Simulation summary

| crystal | space group | method | electron band mass [mₑ] |
|---|---|---|---|
| calcium zirconate | R-3 | DFT (r2SCAN) | 1.95 |
| RbMgAsBr6 | P312 | DFT (PBEsol) | 1.47 |